Relaxed structures from a DFT study of S on O's site near the interface of amorphous Al2O3 on monolayer MoS2

They can include metastable forms and reference structures, such as a clean host or a free molecule. Learned potentials proposed many of the starting structures, and made any amorphous part.

A periodic cell (Al60H8Mo16O93S33), relaxed in r2SCAN+rVV10:
210
Lattice="12.6898 0 0 0 10.9897 0 0 0 19.6064" pbc="T T T"
S 3.633 1.652 1.499
S 6.797 1.652 1.495
S 9.968 1.651 1.5
S 2.034 4.4 1.509
S 5.214 4.399 1.492
S 8.383 4.401 1.488
S 11.564 4.401 1.484
S 3.641 7.144 1.489
S 6.799 7.148 1.498
S 0.459 7.154 1.474
S 9.961 7.159 1.488
S 2.061 9.891 1.508
S 5.219 9.894 1.502
S 8.382 9.894 1.497
S 11.526 9.894 1.512
S 0.423 1.659 1.581
Mo 9.975 3.496 3.047
Mo 2.046 6.24 3.044
Mo 8.386 6.23 3.048
Mo 11.559 6.24 3.03
Mo 0.443 8.978 3.04
Mo 2.049 0.74 3.061
Mo 5.215 0.738 3.059
Mo 8.38 0.736 3.053
Mo 11.541 0.727 3.077
Mo 0.447 3.507 3.084
Mo 3.63 3.484 3.058
Mo 6.8 3.485 3.053
Mo 5.217 6.225 3.055
Mo 3.643 8.967 3.057
Mo 6.804 8.98 3.06
Mo 9.963 8.981 3.067
S 0.451 1.657 4.63
S 3.633 1.651 4.612
S 6.799 1.656 4.617
S 9.963 1.667 4.605
S 2.048 4.422 4.618
S 5.217 4.394 4.616
S 8.388 4.4 4.612
S 11.546 4.439 4.598
S 0.453 7.149 4.597
S 3.631 7.138 4.614
S 6.803 7.143 4.614
S 9.977 7.143 4.604
S 2.035 9.873 4.577
S 5.217 9.895 4.619
S 8.382 9.899 4.625
S 11.558 9.883 4.624
H 1.93 10.743 6.56
H 8.376 6.977 6.755
H 8.912 1.803 6.936
H 3.2 2.317 7.302
O 11.453 3.507 7.262
O 2.244 2.66 7.352
O 2.247 10.969 7.446
O 10.6 9.098 7.636
O 11.696 6.515 7.683
O 8.577 6.879 7.697
O 12.317 0.669 7.78
O 9.391 1.649 7.753
O 4.753 2.071 7.765
O 0.785 8.894 7.847
O 6.73 4.571 8.009
O 3.972 4.823 7.984
O 1.135 5.346 8.036
Al 11.164 2.031 8.063
Al 12.076 4.819 8.162
Al 0.768 7.13 8.25
Al 10.287 7.503 8.172
Al 12.016 9.896 8.177
Al 1.289 1.371 8.255
O 2.807 7.596 8.289
O 4.588 9.962 8.331
Al 5.344 3.613 8.389
Al 2.348 4.135 8.364
Al 2.587 9.413 8.374
O 5.713 7.197 8.464
Al 7.185 6.095 8.604
Al 5.24 0.661 8.678
Al 4.082 6.445 8.66
O 6.89 1.182 9.142
Al 5.578 8.791 9.245
O 0.461 2.746 9.265
Al 8.653 1.525 9.403
O 2.341 1.197 9.675
O 10.682 1.989 9.8
O 11.614 4.737 9.886
O 10.126 7.141 9.872
O 0.192 7.313 9.951
O 12.055 9.982 9.966
O 9.352 0.03 10.08
O 2.717 3.865 10.064
O 6.902 9.453 10.103
O 2.207 9.752 10.111
O 5.336 3.411 10.196
O 7.586 6.204 10.333
O 3.988 6.127 10.42
O 4.878 0.572 10.476
Al 1.712 2.556 10.631
O 8.079 2.618 10.697
Al 11.809 3.097 10.722
Al 11.546 6.309 10.73
Al 0.717 8.88 10.69
Al 11.069 0.278 10.782
O 4.714 8.64 10.769
Al 3.136 0.207 10.902
Al 6.289 1.94 10.892
Al 8.187 10.16 11.006
Al 4.102 4.44 11.089
Al 8.957 7.11 11.284
O 12.458 1.185 11.437
Al 3.654 7.499 11.505
O 9.09 8.828 11.7
Al 5.598 10.028 11.69
O 0.586 3.315 11.849
Al 6.864 5.637 11.844
O 1.97 7.774 11.763
O 7.05 0.25 11.952
O 2.559 1.665 12.115
Al 8.88 3.178 12.133
O 10.612 3.541 12.108
O 10.28 6.246 12.112
O 12.612 5.702 12.275
O 5.334 5.003 12.372
O 3.855 10.357 12.356
O 10.387 10.909 12.498
O 2.963 4.316 12.587
O 5.866 2.334 12.653
O 7.734 4.357 12.734
S 12.357 8.829 12.726
O 7.793 6.83 12.761
Al 0.685 1.606 12.902
Al 0.891 7.036 12.924
Al 10.169 9.229 13.034
O 6.174 9.126 13.146
Al 1.055 4.425 13.17
Al 10.991 4.997 13.171
O 4.118 7.162 13.207
O 8.772 1.888 13.295
Al 3.233 2.72 13.623
Al 7.05 1.314 13.676
O 1.361 0.114 13.803
Al 10.25 1.098 13.793
Al 6.094 3.863 13.775
Al 3.094 10.838 13.812
Al 3.601 5.576 13.912
O 1.748 5.928 14.009
O 11.955 1.571 14.13
Al 4.907 8.443 14.121
O 1.489 2.88 14.164
Al 8.167 5.808 14.168
O 12.226 4.402 14.411
O 9.677 4.827 14.405
O 9.19 8.943 14.442
O 3.765 1.273 14.599
O 4.328 3.909 14.551
O 6.596 5.322 14.825
Al 7.418 9.27 14.797
O 6.844 0.001 14.861
O 6.835 2.66 14.893
O 3.597 9.486 14.856
O 11.712 7.007 15.017
Al 0.216 10.939 15.132
O 11.58 9.835 15.221
O 9.683 0.483 15.299
Al 12.547 2.811 15.444
O 5.994 8.295 15.476
O 3.755 6.021 15.675
O 8.508 6.607 15.799
Al 12.528 5.59 15.92
Al 12.398 8.38 16.047
Al 9.816 4.272 16.127
Al 10.185 6.959 16.121
Al 9.907 9.815 16.122
O 1.12 9.559 16.17
O 0.495 1.285 16.291
O 10.753 2.783 16.277
Al 4.061 1.421 16.351
Al 4.244 4.437 16.415
Al 2.85 9.517 16.448
O 8.127 9.69 16.54
O 0.595 4.075 16.603
Al 7.03 5.547 16.617
O 0.922 6.931 16.649
Al 6.989 0.085 16.723
Al 6.924 2.802 16.662
O 3.274 2.934 16.745
Al 9.765 1.4 16.778
O 10.905 5.474 16.803
O 5.67 1.371 16.949
O 8.239 4.149 16.85
Al 2.659 6.638 16.942
O 10.762 8.366 16.967
O 5.807 4.158 17.07
O 3.001 0.171 17.151
O 8.077 1.499 17.235
Al 5.538 8.124 17.169
O 3.6 8.156 17.289
O 10.423 0.022 17.644
Al 1.963 3.731 17.607
Al 1.376 0.75 17.689
O 6.297 6.716 17.693
O 5.823 9.838 17.699
O 2.912 5.164 17.863
H 11.264 10.883 18.112
H 5.228 10.27 18.321
O 1.571 2.306 18.603
O 0.377 10.786 18.714
H 0.514 9.856 18.894
H 1.019 2.303 19.411

A periodic cell (Al60H8Mo16O93S33), relaxed in r2SCAN+rVV10:
210
Lattice="12.6898 0 0 0 10.9897 0 0 0 19.6064" pbc="T T T"
S 3.626 1.628 1.498
S 6.793 1.628 1.501
S 9.957 1.627 1.51
S 2.024 4.378 1.511
S 5.207 4.374 1.497
S 8.375 4.375 1.5
S 11.551 4.374 1.493
S 0.445 7.127 1.475
S 3.633 7.118 1.489
S 6.793 7.123 1.506
S 9.95 7.134 1.497
S 2.051 9.866 1.506
S 5.213 9.867 1.505
S 8.373 9.87 1.506
S 11.512 9.873 1.517
S 0.411 1.638 1.583
Mo 2.036 6.217 3.044
Mo 11.549 6.214 3.037
Mo 0.43 8.953 3.038
Mo 2.04 0.717 3.058
Mo 5.207 0.713 3.058
Mo 8.371 0.711 3.066
Mo 11.529 0.705 3.084
Mo 0.439 3.483 3.088
Mo 3.621 3.461 3.058
Mo 6.789 3.458 3.062
Mo 9.965 3.467 3.059
Mo 5.208 6.2 3.059
Mo 8.376 6.205 3.058
Mo 3.634 8.941 3.054
Mo 6.796 8.954 3.067
Mo 9.953 8.957 3.075
S 0.445 1.633 4.633
S 3.626 1.626 4.607
S 6.786 1.629 4.624
S 9.953 1.638 4.625
S 2.041 4.4 4.619
S 5.204 4.37 4.622
S 8.377 4.373 4.622
S 11.54 4.411 4.605
S 0.446 7.127 4.599
S 3.62 7.115 4.615
S 6.79 7.118 4.622
S 9.97 7.119 4.611
S 2.023 9.847 4.568
S 5.205 9.871 4.62
S 8.372 9.873 4.636
S 11.551 9.86 4.628
H 2.073 10.668 6.507
H 8.49 6.713 6.727
H 9.322 2.468 7.244
H 3.31 2.34 7.252
O 2.337 2.64 7.28
O 11.423 3.582 7.323
O 2.387 10.921 7.389
O 10.626 9.144 7.615
O 11.724 6.609 7.679
O 8.63 6.767 7.683
O 12.425 0.675 7.81
O 4.79 2.02 7.762
O 0.845 8.919 7.843
O 9.598 1.835 7.916
O 6.724 4.508 8.048
O 3.918 4.733 8.081
Al 12.074 4.929 8.128
O 1.143 5.365 8.052
Al 1.437 1.32 8.152
Al 10.277 7.559 8.157
Al 12.06 9.908 8.165
Al 11.461 2.146 8.283
Al 0.833 7.162 8.263
O 2.824 7.562 8.298
Al 5.322 3.565 8.428
Al 2.237 4.033 8.439
O 5.696 7.098 8.448
Al 2.68 9.385 8.367
O 4.645 9.889 8.354
Al 7.196 6.049 8.601
Al 5.252 0.605 8.673
Al 4.068 6.376 8.674
O 6.908 1.124 9.124
O 0.561 2.784 9.072
Al 5.745 8.727 9.178
Al 8.63 1.51 9.374
O 7.345 9.172 9.508
O 2.387 1.176 9.634
O 11.62 4.878 9.874
O 10.132 7.209 9.865
O 9.487 0.118 10.05
O 0.256 7.356 9.97
O 12.098 9.956 9.95
O 11.002 2.035 10.052
O 2.313 9.726 10.102
O 5.31 3.336 10.238
O 2.62 3.789 10.152
O 7.615 6.148 10.336
O 4.878 0.54 10.481
O 4.004 6.123 10.453
Al 1.565 2.402 10.628
O 8.105 2.606 10.682
Al 11.558 6.46 10.745
Al 0.783 8.934 10.694
Al 8.236 10.072 10.674
Al 11.28 0.329 10.813
O 5.02 8.631 10.819
Al 3.14 0.216 10.906
Al 6.318 1.849 10.897
Al 11.689 3.435 10.865
Al 4.048 4.393 11.086
Al 8.933 7.153 11.259
O 0.244 0.899 11.408
Al 3.78 7.555 11.497
O 7.073 0.08 11.663
O 9.073 8.877 11.657
Al 6.854 5.62 11.839
O 2.079 7.816 11.763
Al 5.569 10.079 11.832
O 0.481 3.257 11.868
Al 8.842 3.185 12.143
O 10.303 6.393 12.144
O 2.621 1.67 12.159
O 10.525 3.72 12.178
O 12.626 5.712 12.265
O 5.327 4.953 12.378
O 3.831 10.319 12.371
O 10.545 10.95 12.486
O 2.943 4.312 12.613
O 5.999 2.243 12.688
O 7.761 6.849 12.745
S 12.386 8.803 12.727
O 7.721 4.363 12.772
Al 0.972 7.039 12.86
Al 0.767 1.541 12.952
Al 10.164 9.27 12.97
Al 1.046 4.418 13.166
O 4.19 7.167 13.213
O 8.804 1.864 13.286
Al 10.98 5.163 13.252
O 6.163 9.204 13.274
Al 3.235 2.724 13.641
Al 10.294 1.086 13.8
Al 7.128 1.405 13.832
Al 6.109 3.891 13.794
O 1.413 0.103 13.91
Al 3.613 5.581 13.894
Al 3.133 10.837 13.852
O 1.766 5.94 13.989
O 11.981 1.599 14.105
O 1.491 2.884 14.176
Al 8.139 5.89 14.198
Al 4.921 8.418 14.209
O 12.223 4.433 14.421
O 9.191 9.018 14.406
O 9.658 4.93 14.46
O 3.808 1.282 14.623
O 4.349 3.907 14.558
O 6.581 5.372 14.849
Al 7.424 9.315 14.822
O 6.87 0.058 14.917
O 3.611 9.482 14.902
O 6.886 2.747 14.961
O 11.669 6.996 15.027
O 11.596 9.844 15.227
Al 0.248 10.921 15.2
O 9.701 0.512 15.309
Al 12.549 2.826 15.437
O 6.019 8.32 15.553
O 3.759 6.039 15.664
O 8.475 6.686 15.833
Al 12.514 5.596 15.94
Al 12.393 8.374 16.042
Al 9.925 9.835 16.118
Al 9.806 4.299 16.158
Al 10.168 6.97 16.157
O 1.118 9.554 16.226
O 0.478 1.303 16.318
O 10.747 2.811 16.266
Al 4.076 1.439 16.381
Al 4.241 4.458 16.422
Al 2.851 9.533 16.49
O 0.591 4.083 16.61
O 0.918 6.936 16.631
O 8.151 9.725 16.559
Al 6.934 2.849 16.736
Al 7.019 5.594 16.652
Al 7.011 0.114 16.782
Al 9.786 1.421 16.794
O 3.274 2.951 16.751
O 10.898 5.491 16.847
O 8.238 4.205 16.903
Al 2.66 6.656 16.932
O 5.688 1.407 16.988
O 10.764 8.384 16.971
O 5.8 4.196 17.098
O 2.999 0.196 17.171
Al 5.543 8.152 17.237
O 8.1 1.536 17.269
O 3.602 8.166 17.32
O 10.449 0.042 17.645
Al 1.961 3.75 17.613
Al 1.375 0.782 17.717
O 6.29 6.737 17.756
O 5.842 9.871 17.753
O 2.914 5.183 17.851
H 11.28 10.897 18.13
H 5.291 10.289 18.424
O 1.573 2.336 18.622
O 0.373 10.81 18.731
H 0.519 9.884 18.922
H 1.029 2.335 19.436

A periodic cell (Al60H8Mo16O93S33, charge +1, net moment 1 μB), relaxed in r2SCAN+rVV10:
210
Lattice="12.6898 0 0 0 10.9897 0 0 0 19.6064" pbc="T T T"
S 3.653 1.577 1.517
S 6.822 1.576 1.523
S 9.987 1.573 1.533
S 2.056 4.327 1.535
S 5.237 4.321 1.518
S 8.404 4.322 1.524
S 11.581 4.32 1.516
S 0.475 7.072 1.498
S 3.663 7.066 1.508
S 6.823 7.07 1.525
S 9.981 7.079 1.519
S 2.078 9.814 1.524
S 5.242 9.816 1.524
S 8.403 9.819 1.527
S 11.546 9.821 1.534
S 0.443 1.584 1.603
Mo 2.07 0.663 3.077
Mo 5.235 0.662 3.077
Mo 8.399 0.658 3.086
Mo 11.56 0.65 3.104
Mo 0.469 3.43 3.109
Mo 3.651 3.409 3.079
Mo 6.817 3.407 3.082
Mo 9.995 3.412 3.081
Mo 5.237 6.148 3.076
Mo 2.067 6.165 3.064
Mo 8.404 6.152 3.078
Mo 11.578 6.16 3.059
Mo 0.461 8.9 3.056
Mo 3.663 8.89 3.071
Mo 6.824 8.902 3.083
Mo 9.983 8.905 3.091
S 0.477 1.579 4.649
S 3.655 1.574 4.624
S 6.813 1.577 4.642
S 9.983 1.582 4.642
S 2.073 4.349 4.634
S 5.234 4.32 4.639
S 8.404 4.321 4.639
S 11.569 4.353 4.619
S 0.477 7.075 4.614
S 3.653 7.065 4.631
S 6.817 7.068 4.637
S 9.998 7.069 4.626
S 2.055 9.791 4.583
S 5.235 9.819 4.636
S 11.58 9.803 4.643
S 8.401 9.819 4.65
H 2.034 10.679 6.512
H 8.47 6.743 6.726
H 3.315 2.355 7.257
H 9.312 2.531 7.267
O 2.338 2.657 7.271
O 11.423 3.602 7.306
O 2.375 10.942 7.379
O 10.622 9.162 7.61
O 11.72 6.626 7.666
O 8.624 6.787 7.679
O 12.416 0.696 7.795
O 4.782 2.041 7.751
O 0.839 8.939 7.827
O 9.587 1.871 7.912
O 6.724 4.527 8.034
O 1.142 5.385 8.034
Al 1.429 1.344 8.145
O 3.918 4.756 8.067
Al 12.075 4.948 8.122
Al 10.271 7.569 8.153
Al 12.062 9.931 8.155
Al 11.454 2.166 8.278
Al 0.834 7.183 8.252
O 2.817 7.582 8.287
O 4.633 9.908 8.345
Al 5.322 3.585 8.423
Al 2.242 4.058 8.422
O 5.689 7.117 8.441
Al 2.683 9.407 8.359
Al 7.189 6.068 8.601
Al 5.244 0.626 8.668
Al 4.063 6.397 8.67
O 6.898 1.146 9.113
O 0.552 2.803 9.06
Al 5.738 8.747 9.17
Al 8.618 1.53 9.368
O 7.343 9.188 9.479
O 2.371 1.194 9.63
O 11.614 4.892 9.863
O 10.128 7.223 9.859
O 12.093 9.977 9.941
O 9.476 0.133 10.035
O 10.995 2.05 10.046
O 0.251 7.374 9.959
O 2.617 3.817 10.136
O 2.306 9.746 10.092
O 5.306 3.358 10.232
O 7.608 6.163 10.334
O 3.993 6.145 10.448
O 4.865 0.567 10.471
Al 1.569 2.438 10.615
O 8.096 2.619 10.682
Al 11.554 6.473 10.737
Al 0.783 8.95 10.684
Al 8.221 10.085 10.656
Al 11.245 0.34 10.805
O 5.017 8.651 10.813
Al 3.134 0.237 10.9
Al 6.308 1.864 10.895
Al 11.672 3.452 10.861
Al 4.044 4.415 11.081
Al 8.927 7.165 11.255
O 0.209 0.9 11.414
Al 3.774 7.577 11.493
O 7.06 0.089 11.646
O 9.058 8.891 11.643
Al 6.846 5.637 11.839
O 2.069 7.847 11.76
Al 5.561 10.091 11.836
O 0.467 3.259 11.855
O 2.6 1.682 12.147
Al 8.829 3.2 12.145
O 10.306 6.415 12.139
O 10.512 3.74 12.173
O 12.627 5.725 12.251
O 5.315 4.973 12.378
O 3.822 10.337 12.364
O 10.524 10.961 12.481
O 2.935 4.318 12.604
O 5.99 2.255 12.687
O 7.76 6.862 12.743
S 12.357 8.801 12.708
O 7.708 4.377 12.772
Al 0.976 7.048 12.856
Al 0.763 1.547 12.951
Al 10.133 9.287 12.966
Al 1.039 4.425 13.162
O 4.177 7.182 13.208
O 8.794 1.88 13.288
Al 10.97 5.181 13.252
O 6.15 9.218 13.279
Al 3.229 2.733 13.635
Al 10.284 1.099 13.798
Al 7.118 1.423 13.837
Al 6.101 3.908 13.794
O 1.399 0.099 13.903
Al 3.611 5.59 13.888
Al 3.123 10.84 13.851
O 1.763 5.948 13.982
O 11.975 1.603 14.105
O 1.482 2.89 14.167
Al 8.128 5.908 14.202
Al 4.909 8.425 14.213
O 12.217 4.444 14.411
O 9.173 9.029 14.406
O 9.649 4.949 14.458
O 3.795 1.289 14.616
O 4.341 3.917 14.553
Al 7.408 9.329 14.826
O 6.862 0.073 14.918
O 6.569 5.389 14.851
O 3.592 9.484 14.901
O 6.876 2.765 14.963
O 11.659 7.005 15.016
O 11.592 9.846 15.198
Al 0.231 10.941 15.196
O 9.698 0.52 15.308
Al 12.537 2.838 15.434
O 6.008 8.33 15.557
O 3.752 6.049 15.661
O 8.466 6.701 15.837
Al 12.506 5.608 15.933
Al 12.387 8.383 16.03
Al 9.914 9.844 16.109
Al 9.796 4.315 16.156
Al 10.16 6.982 16.154
O 1.097 9.58 16.249
O 0.468 1.316 16.32
O 10.737 2.825 16.258
Al 4.07 1.452 16.373
Al 4.236 4.469 16.415
Al 2.837 9.544 16.491
O 0.581 4.094 16.603
O 0.912 6.952 16.617
O 8.143 9.739 16.561
Al 6.926 2.866 16.738
O 3.266 2.963 16.745
Al 7.011 5.612 16.656
Al 7.005 0.129 16.783
Al 9.777 1.435 16.789
O 10.892 5.504 16.843
O 8.229 4.221 16.906
Al 2.653 6.667 16.928
O 5.679 1.422 16.989
O 10.762 8.4 16.962
O 5.791 4.212 17.102
O 2.996 0.208 17.167
Al 5.535 8.168 17.241
O 8.094 1.551 17.27
O 3.592 8.179 17.323
O 10.451 0.059 17.639
Al 1.952 3.76 17.603
Al 1.37 0.788 17.714
O 6.286 6.756 17.767
O 5.836 9.889 17.757
O 2.897 5.196 17.854
H 11.272 10.927 18.141
H 5.24 10.33 18.372
O 1.566 2.348 18.622
H 0.466 9.863 18.79
O 0.413 10.82 18.78
H 1.017 2.354 19.428

A periodic cell (Al60H8Mo16O93S33, charge +1, net moment 1 μB), relaxed in r2SCAN+rVV10:
210
Lattice="12.6898 0 0 0 10.9897 0 0 0 19.6064" pbc="T T T"
S 10.024 1.548 1.518
S 3.688 1.554 1.5
S 6.859 1.552 1.507
S 2.093 4.304 1.519
S 5.274 4.297 1.501
S 8.442 4.297 1.509
S 11.617 4.296 1.5
S 0.511 7.048 1.483
S 3.699 7.043 1.49
S 6.86 7.045 1.508
S 10.018 7.055 1.503
S 2.112 9.791 1.506
S 5.279 9.793 1.507
S 8.44 9.795 1.511
S 11.582 9.797 1.52
S 0.48 1.559 1.589
Mo 2.104 6.143 3.047
Mo 11.614 6.136 3.044
Mo 0.497 8.876 3.041
Mo 2.106 0.639 3.062
Mo 5.27 0.638 3.06
Mo 8.436 0.634 3.071
Mo 11.597 0.626 3.089
Mo 0.507 3.406 3.094
Mo 3.688 3.385 3.062
Mo 6.854 3.383 3.066
Mo 10.032 3.388 3.066
Mo 5.273 6.124 3.059
Mo 8.441 6.128 3.062
Mo 3.699 8.866 3.053
Mo 6.861 8.878 3.066
Mo 10.019 8.881 3.076
S 0.513 1.555 4.633
S 3.691 1.551 4.609
S 6.849 1.553 4.626
S 10.019 1.557 4.627
S 2.111 4.327 4.617
S 5.27 4.296 4.622
S 8.441 4.297 4.624
S 11.607 4.328 4.602
S 3.69 7.042 4.614
S 6.853 7.044 4.62
S 10.034 7.045 4.611
S 0.514 7.051 4.599
S 2.094 9.767 4.569
S 5.271 9.795 4.618
S 8.437 9.794 4.634
S 11.616 9.779 4.627
H 2.018 10.695 6.49
H 8.448 6.771 6.706
H 3.302 2.369 7.237
H 9.298 2.557 7.252
O 2.325 2.672 7.25
O 11.402 3.62 7.29
O 2.358 10.958 7.357
O 11.705 6.643 7.647
O 10.606 9.18 7.59
O 4.767 2.058 7.731
O 8.608 6.805 7.659
O 12.399 0.713 7.774
O 0.823 8.956 7.807
O 9.57 1.889 7.892
O 6.709 4.543 8.015
O 3.904 4.772 8.046
O 1.127 5.4 8.013
Al 1.413 1.36 8.123
Al 12.059 4.965 8.103
Al 10.256 7.586 8.133
Al 12.046 9.948 8.134
Al 0.819 7.199 8.231
Al 11.438 2.183 8.259
O 2.801 7.598 8.264
Al 2.666 9.423 8.338
O 4.617 9.925 8.324
Al 5.307 3.602 8.402
Al 2.227 4.074 8.4
O 5.674 7.134 8.419
Al 5.229 0.642 8.648
Al 7.174 6.085 8.581
Al 4.047 6.413 8.648
O 0.537 2.819 9.037
O 6.882 1.163 9.094
Al 5.722 8.764 9.149
Al 8.602 1.548 9.348
O 7.326 9.206 9.46
O 2.354 1.21 9.609
O 11.599 4.909 9.845
O 10.113 7.24 9.839
O 0.236 7.391 9.938
O 12.077 9.994 9.92
O 9.46 0.15 10.014
O 10.98 2.067 10.027
O 2.601 3.833 10.116
O 2.29 9.762 10.07
O 5.29 3.375 10.211
O 7.592 6.181 10.314
O 3.977 6.161 10.426
O 4.849 0.583 10.451
Al 1.553 2.454 10.594
Al 8.205 10.102 10.637
O 8.081 2.636 10.662
Al 11.539 6.491 10.717
Al 0.768 8.965 10.663
Al 11.229 0.356 10.784
Al 11.655 3.47 10.842
O 5.001 8.668 10.792
Al 3.118 0.253 10.879
Al 6.293 1.881 10.875
Al 4.028 4.431 11.06
Al 8.912 7.182 11.235
O 0.194 0.916 11.393
Al 3.758 7.594 11.472
O 7.045 0.106 11.627
O 9.043 8.909 11.623
O 2.053 7.863 11.739
O 0.451 3.276 11.835
Al 6.83 5.654 11.819
Al 5.545 10.108 11.815
O 2.584 1.699 12.126
Al 8.813 3.217 12.125
O 10.29 6.433 12.119
O 10.496 3.758 12.155
O 12.611 5.741 12.231
O 3.806 10.353 12.343
O 5.3 4.99 12.357
O 10.509 10.978 12.461
O 2.919 4.335 12.583
O 5.974 2.272 12.666
O 7.744 6.88 12.723
S 12.342 8.818 12.687
O 7.692 4.394 12.752
Al 0.961 7.064 12.835
Al 0.748 1.564 12.931
Al 10.118 9.303 12.946
Al 1.023 4.442 13.141
Al 10.955 5.199 13.233
O 4.162 7.198 13.187
O 8.779 1.897 13.268
O 6.134 9.235 13.258
Al 3.214 2.75 13.614
Al 10.268 1.116 13.778
Al 7.102 1.44 13.816
Al 6.085 3.925 13.774
Al 3.108 10.857 13.83
O 1.384 0.116 13.883
Al 3.596 5.607 13.867
O 1.747 5.964 13.961
O 11.959 1.619 14.085
O 1.466 2.907 14.147
Al 8.111 5.925 14.182
Al 4.894 8.441 14.191
O 12.201 4.461 14.391
O 9.633 4.966 14.439
O 9.158 9.046 14.385
O 4.325 3.934 14.532
O 3.781 1.306 14.594
O 6.553 5.406 14.831
Al 7.393 9.345 14.805
O 6.846 0.09 14.898
O 6.86 2.782 14.943
O 3.576 9.5 14.879
O 11.643 7.02 14.995
O 11.575 9.863 15.177
Al 0.215 10.958 15.176
O 9.683 0.537 15.288
Al 12.521 2.854 15.414
O 5.992 8.347 15.536
O 3.736 6.066 15.64
O 8.449 6.719 15.817
Al 12.49 5.624 15.913
Al 12.371 8.399 16.008
Al 9.78 4.331 16.136
Al 10.144 6.998 16.134
Al 9.898 9.86 16.087
O 10.721 2.841 16.238
O 1.082 9.596 16.227
O 0.452 1.332 16.301
Al 4.055 1.469 16.351
Al 4.22 4.486 16.394
Al 2.822 9.561 16.469
O 8.127 9.756 16.541
O 0.565 4.11 16.583
Al 6.994 5.629 16.636
O 0.896 6.968 16.596
Al 6.911 2.883 16.717
O 3.251 2.979 16.724
Al 6.989 0.147 16.762
Al 9.762 1.452 16.769
O 10.876 5.521 16.824
O 8.213 4.239 16.886
Al 2.637 6.683 16.907
O 10.747 8.417 16.941
O 5.664 1.439 16.968
O 2.982 0.225 17.144
O 5.775 4.229 17.081
O 8.079 1.568 17.249
Al 5.518 8.186 17.22
O 3.576 8.196 17.302
O 10.437 0.075 17.619
Al 1.937 3.777 17.582
Al 1.356 0.803 17.693
O 6.269 6.773 17.746
O 5.819 9.906 17.735
O 2.881 5.212 17.833
H 11.253 10.94 18.125
H 5.221 10.349 18.347
O 1.552 2.363 18.6
H 0.46 9.871 18.761
O 0.411 10.828 18.763
H 1.014 2.367 19.414
